Calculated properties

monoclinic AgCdGaTe₂Se in Cc by PET-OMat-S (machine-learned potential) → shear modulus (Hill average) 14.77 GPa, Young's modulus (Hill average) 39.46 GPa, highest zone-centre vibration of the computed cell 222.8 cm⁻¹, energy of mixing from AgCdGaTe3 and AgCdGaSe3 in the Cc structure -1.740 meV/atom, Poisson's ratio (Hill average) 0.336, longitudinal speed of sound in a polycrystal 3.283 km/s
monoclinic Pd₅Ag₂ in C2/c by EAM (force field) → shear modulus (Hill average) 42.17 GPa, Young's modulus (Hill average) 116.5 GPa, Poisson's ratio (Hill average) 0.382, longitudinal speed of sound in a polycrystal 4.368 km/s, transverse speed of sound in a polycrystal 1.910 km/s, elastic Debye temperature 258.4 K
monoclinic Mn₃Fe₉Co₂Ni in Cm by MACE-MPA-0 (machine-learned potential) → shear modulus (Hill average) 54.64 GPa, Young's modulus (Hill average) 135.6 GPa, highest zone-centre vibration of the computed cell 204.1 cm⁻¹, energy of mixing from MnFe3Ni and MnFe3Co in the R3m structure 3.965 meV/atom, Poisson's ratio (Hill average) 0.241, longitudinal speed of sound in a polycrystal 4.346 km/s
monoclinic Ta₂Re₄W in C2/m by PET-OMAD-S (machine-learned potential) → shear modulus (Hill average) 108.0 GPa, Young's modulus (Hill average) 289.3 GPa, highest zone-centre vibration of the computed cell 201.8 cm⁻¹, energy of mixing from Ta2W5 and Ta2Re5 in the C2/m structure -37.89 meV/atom, Poisson's ratio (Hill average) 0.339, longitudinal speed of sound in a polycrystal 4.744 km/s
tetragonal Ni₇Ge₂Si in I4/mmm by PET-OMat-S (machine-learned potential) → shear modulus (Hill average) 63.62 GPa, Young's modulus (Hill average) 169.6 GPa, elastic constant C11 222.7 GPa, elastic constant C12 132.0 GPa, elastic constant C13 150.9 GPa, elastic constant C33 212.8 GPa
KRhS2 in C2/m by GGA-PBEsol → shear modulus (Hill average) 37.59 GPa, Young's modulus (Hill average) 96.09 GPa, elastic constant C11 140.6 GPa, elastic constant C12 53.42 GPa, elastic constant C13 39.45 GPa, elastic constant C33 111.0 GPa
Be2HgZnSe4 in Cm by PET-OMat-S (machine-learned potential) → shear modulus (Hill average) 28.10 GPa, Young's modulus (Hill average) 72.44 GPa, Poisson's ratio (Hill average) 0.289
monoclinic Ca₂HgBr₆ in C2/m by rVV10 → shear modulus (Hill average) 8.06 GPa, Young's modulus (Hill average) 21.22 GPa, Poisson's ratio (Hill average) 0.316
monoclinic Bi₂SSeTe in Pm by PET-OMat-S+D3(BJ) (machine-learned potential) → shear modulus (Hill average) 18.33 GPa, Young's modulus (Hill average) 46.90 GPa, highest zone-centre vibration of the computed cell 225.4 cm⁻¹, Poisson's ratio (Hill average) 0.279
monoclinic CoNiCu₄ in Cm by MACE-MPA-0 (machine-learned potential) → shear modulus (Hill average) 56.77 GPa, Young's modulus (Hill average) 150.7 GPa, Poisson's ratio (Hill average) 0.328, longitudinal speed of sound in a polycrystal 4.999 km/s, transverse speed of sound in a polycrystal 2.531 km/s, elastic Debye temperature 373.0 K
triclinic SrAs₂SeS₃ in P1 by GGA-PBEsol → shear modulus (Hill average) 7.24 GPa, Young's modulus (Hill average) 19.41 GPa, highest zone-centre vibration of the computed cell 398.0 cm⁻¹, energy of mixing from SrAs2S4 and SrAs2Se4 in the P1 structure 0.309 meV/atom, Poisson's ratio (Hill average) 0.341, longitudinal speed of sound in a polycrystal 2.844 km/s
CoSb2F12 in P-1 by rVV10 → shear modulus (Hill average) 16.32 GPa, Young's modulus (Hill average) 40.23 GPa, largest spin moment on one atom 2.646 μB, Poisson's ratio (Hill average) 0.233
Mg4CdTe5 in R3m by PET-MAD-S 1.6 (machine-learned potential) → shear modulus (Hill average) 12.14 GPa, Young's modulus (Hill average) 32.73 GPa, elastic constant C11 55.61 GPa, elastic constant C12 27.78 GPa, elastic constant C13 24.02 GPa, elastic constant C33 59.83 GPa
Ta12Sn3Au in Fm-3 by PET-MAD-S 1.6 (machine-learned potential) → shear modulus (Hill average) 57.27 GPa, Young's modulus (Hill average) 152.6 GPa, highest zone-centre vibration of the computed cell 196.3 cm⁻¹, energy of mixing from Ta3Sn and Ta3Au in the Pm-3n structure 18.81 meV/atom, Poisson's ratio (Hill average) 0.332, longitudinal speed of sound in a polycrystal 3.825 km/s
hexagonal TaW₂ in P6₃/mmc by PET-OMat-S (machine-learned potential) → shear modulus (Hill average) 65.23 GPa, Young's modulus (Hill average) 179.1 GPa, elastic constant C11 348.0 GPa, elastic constant C12 194.6 GPa, elastic constant C13 172.5 GPa, elastic constant C33 338.4 GPa
monoclinic Ca₂MnBiO₆ in C2/m by MACE-MPA-0 (machine-learned potential) (remark: not the ground state) → shear modulus (Hill average) 53.53 GPa, Young's modulus (Hill average) 138.6 GPa, Poisson's ratio (Hill average) 0.294, longitudinal speed of sound in a polycrystal 5.739 km/s, transverse speed of sound in a polycrystal 3.097 km/s, elastic Debye temperature 436.7 K